Computed values

## Hf2Si2O5N2 glass, reaction Si-N + HCl → Si-Cl + H-N of one molecule with one Si-N bond, for one typical Si–N bond of length 1.7 Å, Si bound to 2 O and 2 N, departing N bound to 3 Si, Si–N–Si angles of 122° and 123° to this bond
PBE0-D3(BJ) on r2SCAN+rVV10 geometries results
remark: a learned potential made the glass; the molecule splits at another bond first
theoretical zone-center band gap of the reacted supercell: 4.95 eV